Calculated properties

- SrGe2O5 (P-1): r²SCAN shifted to the HSE06 gap refractive index in the long-wavelength limit 1.84, clamped-ion dielectric permittivity ε(∞) 3.37, index of refraction at 589 nm 1.86, optical anisotropy Δn in the long-wavelength limit 0.037, birefringence Δn at 589 nm 0.038, Abbe number Vd 47
- La2GeI2 (R-3m, #166): r²SCAN+rVV10 shifted to the HSE06 gap refractive index in the long-wavelength limit 3.34, clamped-ion dielectric permittivity ε(∞) 11.1, index of refraction at 589 nm 2.72, optical anisotropy Δn in the long-wavelength limit 0.732, birefringence Δn at 589 nm 0.498, photon energy hν at the 1 per micron onset of direct absorption 0.76 eV
- silver molybdenum fluoride (AgMoF6) (P-1, #2): r²SCAN+U shifted to the HSE06 gap refractive index in the long-wavelength limit 1.74, clamped-ion dielectric permittivity ε(∞) 3.01, index of refraction at 589 nm 1.94, optical anisotropy Δn in the long-wavelength limit 0.094, birefringence Δn at 589 nm 0.230, photon energy hν at the 1 per micron onset of direct absorption 2.11 eV
- TlCeO(PO4) (C2/c, #15): r²SCAN shifted to the HSE06 gap refractive index in the long-wavelength limit 1.98, clamped-ion dielectric permittivity ε(∞) 3.93, index of refraction at 589 nm 2.06, optical anisotropy Δn in the long-wavelength limit 0.140, birefringence Δn at 589 nm 0.142, Abbe number Vd 15
- rubidium neptunium fluoride (Rb2NpF8) (I4/mmm, #139): r²SCAN shifted to the HSE06 gap refractive index in the long-wavelength limit 1.49, clamped-ion dielectric permittivity ε(∞) 2.22, index of refraction at 589 nm 1.51, optical anisotropy Δn in the long-wavelength limit 0.018, birefringence Δn at 589 nm 0.022, Abbe number Vd 31
- cesium lithium gallium fluoride (Cs2LiGa3F12) (R-3m, #166): r²SCAN shifted to the HSE06 gap refractive index in the long-wavelength limit 1.46, clamped-ion dielectric permittivity ε(∞) 2.13, index of refraction at 589 nm 1.47, optical anisotropy Δn in the long-wavelength limit 0.011, birefringence Δn at 589 nm 0.011, Abbe number Vd 98
- cesium rubidium selenide (CsRbSe3) (Cmc2_1, #36): r²SCAN+rVV10 shifted to the HSE06 gap refractive index in the long-wavelength limit 2.22, clamped-ion dielectric permittivity ε(∞) 4.92, index of refraction at 589 nm 2.61, optical anisotropy Δn in the long-wavelength limit 0.526, birefringence Δn at 589 nm 0.920, photon energy hν at the 1 per micron onset of direct absorption 1.83 eV
- lithium copper sulfide (Li3CuS2) (Ibam, #72): r²SCAN shifted to the HSE06 gap refractive index in the long-wavelength limit 2.11, clamped-ion dielectric permittivity ε(∞) 4.45, index of refraction at 589 nm 2.20, optical anisotropy Δn in the long-wavelength limit 0.010, birefringence Δn at 589 nm 0.027, Abbe number Vd 18
- calcium magnesium scandium oxide (CaMgSc4O8) (R3m, #160): r²SCAN shifted to the HSE06 gap refractive index in the long-wavelength limit 1.89, clamped-ion dielectric permittivity ε(∞) 3.56, index of refraction at 589 nm 1.92, optical anisotropy Δn in the long-wavelength limit 0.034, birefringence Δn at 589 nm 0.037, Abbe number Vd 41
- potassium thallium chromium oxide (KTlCr2O8) (P-3, #147): r²SCAN shifted to the HSE06 gap refractive index in the long-wavelength limit 2.06, clamped-ion dielectric permittivity ε(∞) 4.26, index of refraction at 589 nm 2.16, optical anisotropy Δn in the long-wavelength limit 0.051, birefringence Δn at 589 nm 0.055, Abbe number Vd 14
- SrBiS2F (P4/nmm, #129): r²SCAN shifted to the HSE06 gap+SOC refractive index in the long-wavelength limit 3.64, clamped-ion dielectric permittivity ε(∞) 13.3, index of refraction at 589 nm 3.90, optical anisotropy Δn in the long-wavelength limit 1.503, birefringence Δn at 589 nm 1.494, photon energy hν at the 1 per micron onset of direct absorption 0.71 eV
- ordered W0.75Mo0.25Te0.5Se1.5 (P-6m2, #187): r²SCAN+rVV10 shifted to the HSE06 gap refractive index in the long-wavelength limit 3.61, clamped-ion dielectric permittivity ε(∞) 13.0, index of refraction at 589 nm 4.14, optical anisotropy Δn in the long-wavelength limit 0.745, birefringence Δn at 589 nm 1.014, photon energy hν at the 1 per micron onset of direct absorption 1.60 eV